| crystal | case | method | remark | result |
|---|---|---|---|---|
| amorphous InGaZnO4 with a surface OH density of 6.9 nm⁻² | surface Zn atom (bonded to 4 O; 2.5 Å below the adsorbate-free surface's top heavy atom) beside intact adsorbed SiMe2(NMe2)2, coverage = 0.86/nm2 | r2SCAN ΔSCF on r2SCAN+rVV10 geometries | its lab check passed, but had no case like this; one small patch, and a learned potential made the glass; the surface is metastable, as it has a lower form; a bond of the surface opens | core-level Zn 2p3/2 binding-energy shift (relative to the substrate's own line) -0.05 eV; initial-state part of the Zn 2p3/2 shift (relative to the substrate's own line) -0.23 eV; final-state (screening) part of the Zn 2p3/2 shift (relative to the substrate's own line) 0.18 eV |
| gas-phase reaction Sc(C5Me5)3 → Sc(C5Me5)2 + C5Me5 | - | a collision-limit estimate on ωB97M(2)//PBE0-D3(BJ) | not checked against measurements | log10 of an upper bound on the high-pressure rate constant in s⁻¹ (200 °C) 6.2; log10 of an upper bound on the high-pressure rate constant in s⁻¹ (300 °C) 9.2; log10 of an upper bound on the high-pressure rate constant in s⁻¹ (400 °C) 11.3 |